DFT results

Formula & System & Functional & Remark & Si-29 contact hyperfine constant [MHz] & ²⁹Si anisotropic hyperfine parameter b (with A∥ = a + 2b) [MHz] \\
\hline
Si-I & N–vacancy pair, charge 0, spin 1/2, about Cs symmetry, nucleus: Si with 4 Si at 2.36 Å, 5.92 Å from the atom with the most spin, mean of 2 alike & HSE06 & the isotropic part lacks core polarization & -11.9 & -2.01 \\